Computed values

[vdW-DF3-opt1] Ti2WNb2C5 (space group #160), Hf substituting for Nb (Hf_Nb) (site 2 of 2), 1 in 8 (remark: doubtful: the cells may differ in a second way, such as a distortion that only some of them made, so their differences needn't come from the stated change): average DOS within approximately ±0.4 eV of the Fermi level = 0.305 states/eV per atom
[LDA] IrRh6Zn (space group P4/mmm), neutral Ir-on-Zn antisite, 32-atom cell: average DOS within approximately ±0.4 eV of the Fermi level = 1.107 states/eV per atom
[HSE06] MoNi2Cu (space group P4/mmm), Al substituting for Ni, 1 in 16: average DOS within approximately ±0.4 eV of the Fermi level = 0.462 states/eV per atom
[SOGGA] SrAg3Al2 (space group #191), La substituting for Sr (La_Sr), 25% La: average DOS within approximately ±0.4 eV of the Fermi level = 0.499 states/eV per atom